First-principles data

[DFT-r2SCAN] Cu12Sr [C2/m], neutral copper self-interstitial, 26-atom supercell: DOS within ~0.4 eV of EF = 0.310 states/eV per atom
[MS-B86bl] PdIrSr4 [C2/c]: DOS within ~0.4 eV of EF = 0.494 states/eV per atom
[DFT-PBEsol] Ta3HfC2 [P-3m1], sodium substituting for hafnium, dopant: Na, 25%: DOS within ~0.4 eV of EF = 0.552 states/eV per atom
[DFT-r2SCAN] In3Mg8 [C2/m]: DOS within ~0.4 eV of EF = 0.379 states/eV per atom